Calculations on TiPtRhZn (space group I-4m2) (in the TiPtNiZn lattice) with HISS+SOC yield a DOS near EF (about ±0.2 eV) of 0.316 states/eV per atom and a mean Fermi speed of 7.259 10⁵ m/s.

With DFT-LDA, we obtain for InGa4As2Sb3 (space group Imm2) (-1% biaxial strain parallel to (001)) a mean atomic volume of 26.3 Å3/atom.

With WC, we obtain for CuInSe2 (space group I-42m) a calculated energy band gap of 1.07 eV. In experiments on CuInSe2 (chalcopyrite, I-42d), the band gap is 1.02 eV (approximate).

Calculations on AlAsO4 (space group I-4) (in the AlPO4 lattice) with DFT (PBEsol) yield a bulk modulus B of 25 GPa. In experiments on unstrained AlAsO4 (trigonal, P3121), the bulk modulus is 36 GPa.

With r2SCAN meta-GGA, we obtain for Co2ZnSn (space group Fm-3m) (+2.4% biaxial strain parallel to (110)) a DOS near EF (about ±0.2 eV) of 0.553 states/eV per atom, a mean Fermi speed of 5.326 10⁵ m/s, a spin polarization around the Fermi energy of -12.99 %, a maximum site-projected spin moment of 0.815 μ_B, a strain-induced change in total energy of 12.83 meV per atom and a mean in-plane normal stress in the tension-positive convention of 6.008 GPa.

Calculations on CdPd5As (space group P4/mmm) with HSE06 hybrid DFT (remark: without LO-TO splitting) yield a highest Γ-point phonon frequency of 233 cm-1.

With PET-OMat-S (machine-learned potential), we obtain for MgPd3Ag2 (space group P-3m1) a mean atomic volume of 16.4 Å3/atom.

With r2SCAN meta-GGA, we obtain for weberite-type La3TaO7 (ε_[010] = -2%, uniaxial) a longest Ta bond length in the first coordination shell of 2.005 angstrom and an average transverse strain of 0.383 %.

With HSE06 hybrid DFT, we obtain for CuGa3P2S2 (space group P-4m2) a formation energy per atom of -0.61 eV per atom.

With LDA (VWN), we obtain for MnPd2O6 (space group P-31m) a maximum site-projected spin moment of 2.547 μ_B.

With DFT (PBEsol), we obtain for Hf2CN (space group Pmma) an intrinsic resistivity at 300 K of 29.7 uOhm cm.

With r2SCAN meta-GGA, we obtain for LiCdBiF6 (space group P3) (remark: doubtful: two programs disagree under PBEsol) a static dielectric constant of 27.1.